{"compound": "Mg-doped Σ19(331)[1-10] symmetric tilt GB of fcc Al", "system": "solute concentration at the boundary of 1 atom/0.87 nm²", "method": "r²SCAN", "remark": "this method missed its lab check", "segregation energy from a substitutional site in bulk Al (negative if bound) (most stable site) [eV]": -0.26}